monoclinic zirconium(IV) oxide in P21/c, Sn incorporated on the Zr sublattice (Sn_{Zr}), charge -1, spin 1/2, about C1 symmetry, nucleus: O with 3 Zr at 2.11 to 2.23 Å and 1 Sn at 2.37 Å, 2.37 Å from the atom with the most spin
functional: DD-PBE0 on HSE06 geometries
remark: this charge is never the stable one
Fermi contact hyperfine coupling a_iso of ¹⁷O: -53.5 MHz
anisotropic part b of the ¹⁷O hyperfine interaction (A∥ = a_iso + 2b): -5.06 MHz
electric quadrupole interaction constant eQV_zz/h of O-17: -1.58 MHz
Voronoi atomic spin population ρ: 0.050 electrons

hafnium zirconate in Pc, Al incorporated on the Hf sublattice neighboring Si incorporated on the Hf sublattice (Al_{Hf}–Si_{Hf}), polar orthorhombic phase, Hf and Zr in alternate (001) planes, charge 0, spin 1/2, about C1 symmetry, nucleus: O with 2 Hf at 2.04 to 2.13 Å and 1 Zr at 2.15 Å, 4.85 Å from the atom with the most spin
functional: HSE06
remark: a lower, rearranged state exists
Fermi contact hyperfine coupling a_iso of ¹⁷O: -3.40 MHz
anisotropic part b of the ¹⁷O hyperfine interaction (A∥ = a_iso + 2b): -2.74 MHz
electric quadrupole interaction constant eQV_zz/h of O-17: 1.45 MHz
η_Q: 0.47
Voronoi atomic spin population ρ: 0.015 electrons
PAW-sphere s spin population of the atom: 0.001 electrons

θ-Al2O3 in C2/m, F on O's site next to interstitial H, charge -1, spin 1/2, on the O site with 3 Al at a mean 1.83 Å, about C1 symmetry, nucleus: O with 4 Al at 1.80 to 1.97 Å, 1.8 Å from the atom with the most spin
functional: PBEsol on HSE06 geometries
remark: this charge is never the stable one
Fermi contact hyperfine coupling a_iso of ¹⁷O: -90.4 MHz
anisotropic part b of the ¹⁷O hyperfine interaction (A∥ = a_iso + 2b): -5.47 MHz
electric quadrupole interaction constant eQV_zz/h of O-17: 0.44 MHz
Voronoi atomic spin population ρ: 0.050 electrons

baddeleyite-type hafnium(IV) oxide, Al incorporated on the Hf sublattice neighboring La incorporated on the Hf sublattice (Al_{Hf}–La_{Hf}), charge -1, spin 1/2, about C1 symmetry, nucleus: O with 3 Hf at 2.05 to 2.12 Å, 4.76 Å from the atom with the most spin
functional: PBEsol on HSE06 geometries
remark: this charge is never the stable one
Fermi contact hyperfine coupling a_iso of ¹⁷O: -4.02 MHz
anisotropic part b of the ¹⁷O hyperfine interaction (A∥ = a_iso + 2b): -4.52 MHz
electric quadrupole interaction constant eQV_zz/h of O-17: -0.42 MHz
Voronoi atomic spin population ρ: 0.028 electrons